hybrid DFT (HSE06) predicts that a Si vacancy near the interface of SiO2 on Si0.75Ge0.25(110) strained to Si (6.5 Å into the Si0.75Ge0.25 from interface 2, at a site bonded to 2 Ge + 2 Si) (remark: one site in one model; one charge is only metastable; a nearby site is lower; a lower state of another sort isn't counted; this method missed its lab check) has a transition level above valence band of Si0.75Ge0.25 (-1/-2) of 0.93 eV, a transition level below conduction band of Si0.75Ge0.25 (-1/-2) of -0.04 eV, a transition level above valence band of amorphous SiO2 (-1/-2) of 4.79 eV and a transition level below conduction band of amorphous SiO2 (-1/-2) of 2.69 eV.
DFT (r2SCAN) predicts that interstitial Ge near the interface of HfO2/SiO2 on Si0.75Ge0.25(001) strained to Si (0.9 Å into the Si0.75Ge0.25 from interface 4, the lower (001) face of Si0.75Ge0.25 against SiO2, bonded to 3 O at charge +2, bonded to 2 Si at charge -1) (remark: one site in one model; one charge is only metastable; its depth differs with its charge; the same calculation in HSE06 missed its lab check) has a transition level above valence band of Si0.75Ge0.25 (+2/+1) of -0.39 eV and a transition level above valence band of Si0.75Ge0.25 (+2/0) of -0.59 eV.
DFT (r2SCAN) predicts that N on Si's site near the interface of pseudomorphic Si0.75Ge0.25 on Si(001) (2.4 Å into the Si from interface 1, at a site bonded to 4 Si) (remark: one site in one model; the same calculation in HSE06 missed its lab check) has a transition level above valence band of Si0.75Ge0.25 (0/-1) of 0.40 eV.